Simulation summary

Crystal; Symmetry; Theory; Electrons per atom (filled shells, Hf 5d); Band centre from the Fermi level (filled shells, Hf 5d) [eV]; Electrons per atom (filled shells, Ti 3d); Band centre from the Fermi level (filled shells, Ti 3d) [eV]; Electrons per atom (filled shells, Zn 3d); Band centre from the Fermi level (filled shells, Zn 3d) [eV]
tetragonal Hf2TiZn; P4/mmm; r²SCAN; 3.3; -1.55; 2.8; -1.12; 9.9; -7.21